Compound  Space group  Case  Functional  Result
Y4In2O  P21/m  -  LDA  DOS near EF (about ±0.4 eV) 0.718 states/eV per atom
LiSr₃IrO₆  R-3c  La on the Sr site, on 1 of 12 sublattice sites  vdW-DF  DOS near EF (about ±0.4 eV) 0.395 states/eV per atom; spin polarization near EF -51.16 %; net spin magnetization integrated over the cell 6.958 μ_B; largest atomic spin magnetic moment 0.939 μ_B
β-Ti₃Au  -  -  GAM  DOS near EF (about ±0.4 eV) 1.199 states/eV per atom
LaNiSiN  P4/nmm  C on the N site, on 1 of 8 sublattice sites  r2SCAN  DOS near EF (about ±0.4 eV) 0.446 states/eV per atom